Simulation summary

- 3R-AgInO2, +2.4% biaxial strain in the (0001) plane: PBE+D3 CBM effective mass 0.31 m_e
- trigonal TiSiC2 (space group P3m1), +2.25% uniaxial strain along [11-20]: PBEsol CBM effective mass 0.26 m_e
- tetragonal Ga2InN3 (space group I-4m2): TASK CBM effective mass 0.14 m_e
- tetragonal ordered Sc0.75Al0.25N (space group I4/mmm), -0.5% biaxial strain in the (001) plane: PBE (remark: doubtful) CBM effective mass 0.21 m_e